DFT results

Crystal, Symmetry, Theory, Remark, Energy relative to the composition-weighted average of As2S3 and Bi2S3 in their Pnma forms [meV/atom]
BiAs3S6, "Pmc21, orthorhombic", DFT-LDA, doubtful: it includes the strain energy of another functional's geometry, 29.40